Task: estimate the r2SCAN+rVV10 with HSE06 band edges result for interstitial Mn in Al2SbAs [P-4m2] (an ordered alloy) (remark: a lower state may be missing; such peaks were too low in GaN).
Answer: vertical emission energy for radiative hole capture by the +1 state 0.58 eV

Task: estimate the r2SCAN with HSE06 band edges result for Ta at an interstitial site in zircon-type HfSiO<sub>4</sub> (remark: a lower state may be missing; an unsure finite-size correction; such peaks were too low in GaN).
Answer: vertical emission energy for radiative hole capture by the +2 state 2.61 eV

Q: What does r2SCAN with HSE06 band edges give for interstitial Ag in ferroelectric LiTaO3 [R3c] (remark: a lower state may be missing; a charge may not be stable; the guest may have taken a host atom's site; such peaks were too low in GaN)?
A: The emission peak energy for radiative electron capture in charge state +2 is 2.42 eV.